First-principles data

the reaction CH3CH2O* → CH3CHO* + H* on W(110) was studied in harmonic transition-state theory on rev-vdW-DF2 (remark: this method missed its lab check on barriers), where its log10 k_fwd (s⁻¹) at 200 °C equals 5.7, its log10 k_fwd (s⁻¹) at 300 °C equals 7.0, its log10 k_fwd (s⁻¹) at 400 °C equals 7.9 and its common logarithm of the rate constant of the back reaction in s⁻¹ per site, at 300 °C and unit coverages equals 3.3.
Within harmonic transition-state theory on rev-vdW-DF2, the reaction Ru(dmbd)(CO)2* → Ru(dmbd)(CO)* + CO* on Ru(10-15) (dmbd: 2,3-dimethylbutadiene) (remark: this method missed its lab check on barriers; a bond is so stretched that an adsorbate may be little more than its pieces; the barrier may be far too high, as the path may not begin at the reactant's lowest pose; the path may not begin at the reactant's pose) is found to have a log10 k_fwd (s⁻¹) at 200 °C of 7.0, a log10 k_fwd (s⁻¹) at 300 °C of 7.9 and a log10 k_fwd (s⁻¹) at 400 °C of 8.6.
Within harmonic transition-state theory on r²SCAN+rVV10//rev-vdW-DF2, the reaction TaH2(Cp)* → TaH(Cp)* + H* on Si-terminated TaSi2(10-12) (remark: the same calculation in rev-vdW-DF2 missed its lab check on barriers; the surface itself rearranges) is found to have a log10 k_fwd (s⁻¹) at 200 °C of 11.6, a log10 k_fwd (s⁻¹) at 300 °C of 11.9 and a log10 k_fwd (s⁻¹) at 400 °C of 12.1.
the reaction CHCHCHC* → CHCHCH* + C* on Si-terminated tetragonal MoSi2(112) was studied in harmonic transition-state theory on optB88-vdW//rev-vdW-DF2 (remark: the same calculation in rev-vdW-DF2 missed its lab check on barriers), where its log10 k_fwd (s⁻¹) at 200 °C equals -6.8, its log10 k_fwd (s⁻¹) at 300 °C equals -3.4 and its log10 k_fwd (s⁻¹) at 400 °C equals -0.9.
Within harmonic transition-state theory on rev-vdW-DF2, Al(C2H5)2* + TiF4* -> Al(C2H5)2F* + TiF3* on Al-terminated Al3Ti (110) (remark: this method missed its lab check on barriers; further bonds break past the saddle) is found to have a lg(kf/s⁻¹) at 200 °C, site-normalised, unit coverages of 5.9, a lg(kf/s⁻¹) at 300 °C, site-normalised, unit coverages of 7.0, a lg(kf/s⁻¹) at 400 °C, site-normalised, unit coverages of 7.8 and a common logarithm of the rate constant of the back reaction in s⁻¹ per site, at 300 °C and unit coverages of 11.8.
the reaction RhCp(CO)* → Rh(CO)* + (Cp)* on Rh(111) was studied in harmonic transition-state theory on rev-vdW-DF2 (remark: this method missed its lab check on barriers; DFT didn't follow the whole path), where its log10 k_fwd (s⁻¹) at 200 °C equals 5.7, its log10 k_fwd (s⁻¹) at 300 °C equals 7.0, its log10 k_fwd (s⁻¹) at 400 °C equals 8.0 and its common logarithm of the rate constant of the back reaction in s⁻¹ per site, at 300 °C and unit coverages equals 6.4.
Within harmonic transition-state theory on r²SCAN+rVV10//rev-vdW-DF2, *CH2CH(CH)O → *CHCH(CH)O + *H over Ir(211) (remark: the same calculation in rev-vdW-DF2 missed its lab check on barriers) is found to have a log10 k_fwd (s⁻¹) at 200 °C of 9.5, a log10 k_fwd (s⁻¹) at 300 °C of 10.2, a log10 k_fwd (s⁻¹) at 400 °C of 10.7 and a common logarithm of the rate constant of the back reaction in s⁻¹ per site, at 300 °C and unit coverages of 4.8.
*MoHO2Br → *MoO2Br + *H over Mo(110) was studied in harmonic transition-state theory on r²SCAN+rVV10//rev-vdW-DF2 (remark: the same calculation in rev-vdW-DF2 missed its lab check on barriers), where its log10 k_fwd (s⁻¹) at 200 °C equals 8.9, its log10 k_fwd (s⁻¹) at 300 °C equals 9.7, its log10 k_fwd (s⁻¹) at 400 °C equals 10.3 and its common logarithm of the rate constant of the back reaction in s⁻¹ per site, at 300 °C and unit coverages equals 7.8.
the conversion of Al(N(CH3)2)Cl(ad) to AlCl(ad) + N(CH3)2(ad) on the mixed Al/Co termination of CoAl(110) was studied in harmonic transition-state theory on RPBE//rev-vdW-DF2, where its log10 k_fwd (s⁻¹) at 200 °C equals 5.0, its log10 k_fwd (s⁻¹) at 300 °C equals 6.3, its log10 k_fwd (s⁻¹) at 400 °C equals 7.2 and its common logarithm of the rate constant of the back reaction in s⁻¹ per site, at 300 °C and unit coverages equals 9.2.
the reaction Al(Me-amd)(C2H5)2* → Al(Me-amd)(C2H5)* + C2H5* on Al/Rh-terminated RhAl(110) (Me-amd: N,N'-dimethylacetamidinate) was studied in harmonic transition-state theory on r²SCAN+rVV10//rev-vdW-DF2 (remark: the same calculation in rev-vdW-DF2 missed its lab check on barriers), where its log10 k_fwd (s⁻¹) at 200 °C equals 10.4, its log10 k_fwd (s⁻¹) at 300 °C equals 10.9, its log10 k_fwd (s⁻¹) at 400 °C equals 11.2, its common logarithm of the rate constant of the back reaction in s⁻¹ per site, at 300 °C and unit coverages equals 7.2 and its log10 of the reaction probability per gas-surface collision at 300 °C equals 0.0.
Within harmonic transition-state theory on rev-vdW-DF2, Mo(NH2)(OH)_ads + H_ads → Mo(NH2)_ads + H2O_ads on Mo2N(001) (β phase, Mo/N-terminated) (remark: this method missed its lab check on barriers; the program warned about an electronic state; a much lower path may exist) is found to have a lg(kf/s⁻¹) at 200 °C, site-normalised, unit coverages of -11.7, a lg(kf/s⁻¹) at 300 °C, site-normalised, unit coverages of -7.3 and a lg(kf/s⁻¹) at 400 °C, site-normalised, unit coverages of -4.2.
the elementary step CH2CHCH* → CHCHCH* + H* at the Co/Si-terminated (110) surface of CoSi2 was studied in harmonic transition-state theory on RPBE//rev-vdW-DF2, where its log10 k_fwd (s⁻¹) at 200 °C equals 4.9, its log10 k_fwd (s⁻¹) at 300 °C equals 6.4, its log10 k_fwd (s⁻¹) at 400 °C equals 7.5 and its common logarithm of the rate constant of the back reaction in s⁻¹ per site, at 300 °C and unit coverages equals 3.4.
the surface reaction PF(ads) → F(ads) + P(ads) on Al/Ir-terminated IrAl(110) was studied in harmonic transition-state theory on rev-vdW-DF2 (remark: this method missed its lab check on barriers; an adsorbate has partly split; the saddle has no imaginary mode on a rigid slab; the saddle is mainly another motion than the bond's breaking), where its log10 k_fwd (s⁻¹) at 200 °C equals 10.8, its log10 k_fwd (s⁻¹) at 300 °C equals 11.1 and its log10 k_fwd (s⁻¹) at 400 °C equals 11.4.
Within harmonic transition-state theory on optB88-vdW//rev-vdW-DF2, the reaction SiH2OC(CH3)(CHC(CH3)(O))* → acac* + SiH2* on Si-terminated PtSi(011) (axes b < a < c) (acac: acetylacetonate) (remark: the same calculation in rev-vdW-DF2 missed its lab check on barriers; a much lower path may exist) is found to have a log10 k_fwd (s⁻¹) at 200 °C of 1.7, a log10 k_fwd (s⁻¹) at 300 °C of 4.0, a log10 k_fwd (s⁻¹) at 400 °C of 5.6 and a common logarithm of the rate constant of the back reaction in s⁻¹ per site, at 300 °C and unit coverages of 6.3.
Within harmonic transition-state theory on optB88-vdW//rev-vdW-DF2, the breakdown of surface-bound AlH(CH3)2 to adsorbed AlH(CH3) and CH3 fragments on Al-terminated θ-CuAl2(001) already covered by 2.2 × 10¹⁴ acac ligands/cm² (1.83 nm² cell, acac: acetylacetonate) (remark: the same calculation in rev-vdW-DF2 missed its lab check on clean surfaces' barriers; the surface itself rearranges; the layer rearranges into a lower form than its reference; the layer has a lower arrangement that the search missed; counts from the reactant's rearranged layer) is found to have a log10 k_fwd (s⁻¹) at 200 °C of 12.6, a log10 k_fwd (s⁻¹) at 300 °C of 12.6 and a log10 k_fwd (s⁻¹) at 400 °C of 12.6.
Within harmonic transition-state theory on r²SCAN+rVV10//rev-vdW-DF2, the reaction of adsorbed Ti(NH2)Br2 to give adsorbed Ti(HBr)(NH)Br on a slab of TiN(100) terminated by N/Ti (remark: the same calculation in rev-vdW-DF2 missed its lab check on barriers; probably too high; only an estimate, as no saddle converged) is found to have a log10 k_fwd (s⁻¹) at 200 °C of -15.5, a log10 k_fwd (s⁻¹) at 300 °C of -10.2, a log10 k_fwd (s⁻¹) at 400 °C of -6.4 and a log10 of the reverse rate constant in s⁻¹ at 300 °C of 10.0.